Calculations on the recoil ejection of HfF5 from the surface of fluorinated (-111) surface of monoclinic HfO2 with 18.3 fluorine atoms per square nanometer (one trajectory at a recoil energy of 11.4 eV, collective outward-normal kick to HfF5 including bridging ligands, 3 Hf-O and 7 F-Hf surface bonds, Hf 1.78 Å below the highest atom, 1.31 nm² cell, 0 K, departing species defined as the kicked atoms and any ligands hanging on them, excluding any that split off) with r2SCAN molecular dynamics (remark: may be off, as the trajectory didn't conserve energy well) yield a KE_⊥ of the departing fragment at 20.04 fs of 8.06 eV, a KE_⊥ of the departing fragment at 44.04 fs of 4.66 eV, a KE_⊥ of the departing fragment at 74.04 fs of 3.55 eV, a KE_⊥ of the departing fragment at 109.49 fs of 1.72 eV, a KE_⊥ of the departing fragment at 157.51 fs of 0.93 eV and a KE_⊥ of the departing fragment at 214.01 fs of 0.38 eV.

With r2SCAN+rVV10, we obtain for the reaction F* + H* → HF(g) (recombinative desorption) at the two atoms of one dimer (Si-F and Si-H) on Si(001)-(2×1) with no spectator adsorbates around the reaction site (lateral cell area of 2.36 nm²) (remark: not checked against measurements) a reaction energy to the separated products of 3.11 eV.

Calculations on Cl replacing C next to antisite Si on the C sublattice in 4H-carborundum (4H polytype, charge +2, Cs symmetry, local vibrational mode: the highest of 2, in a phonon gap) with HSE06 at r2SCAN's lattice (remark: its lab check passed, but had no case like this) yield an ω_harm of 698 cm-1.

With PBEsol, we obtain for the band of the bend of OH bonded to Si (mixed with the Si-O stretch of OH bonded to Si; 3 modes per cell) at the reacting site after the step O-H* + MoCl5 → O-MoCl4* + HCl on hydroxylated α-cristobalite SiO2(101) (single silanols, 4.9 OH/nm²) (A_cell = 1.6 nm²) (remark: not checked against measurements; the product may have lower forms) an IIR per cell (E ⊥ surface) of 82 km/mol.

With r2SCAN on HSE06 geometries, we obtain for Rh at an interstitial site in corundum (aluminum(III) oxide) (charge 0, spin 1/2, about C1 symmetry, nucleus: Al with 5 O at 1.80 to 1.98 Å, 2.42 Å from the atom with the most spin) (remark: the isotropic part lacks core polarization) a ²⁷Al Fermi contact coupling A_iso of -25.5 MHz and a ²⁷Al dipolar hyperfine coupling b (A∥ = a_iso + 2b) of 0.57 MHz.

With RPBE//rev-vdW-DF2, we obtain for the reaction SiH2Cl2* → SiHCl2* + H* on Ni/Si-terminated NiSi(111) precovered with 8.6 CO per nm² (1.16 nm² cell) (remark: the barrier may be too high, as the path starts above the reactants' lowest state) an apparent activation energy relative to the gas-phase reactant of 2.38 eV and a TS energy shift, covered minus clean surface, gas-referenced of 1.89 eV.

Calculations on the reaction Li* + THF(g) → Li(THF)* at a top Li atom (originally bonded to 5 F) on (100) facet of LiF (A = 1.18 nm² per surface cell) with RPBE//r2SCAN+rVV10 (remark: not checked against measurements) yield a ligand-uptake reaction energy of 0.11 eV.

With HSE06+D3(BJ), we obtain for a (V_O + 2H) defect near the interface of amorphous SiO2 with a MoS2 monolayer (1.8 Å from interface 1 on the amorphous SiO2 side) (remark: one site in one model; not checked against measurements) a binding energy (positive if bound) relative to 2 separate atoms of interstitial H 5.1 Å into the amorphous SiO2 (Fermi level at mid-gap of monolayer MoS2) of 3.47 eV and a binding energy (positive if bound) relative to 2 separate atoms of interstitial H 5.1 Å into the amorphous SiO2 (Fermi level at the CBM of monolayer MoS2) of 4.67 eV.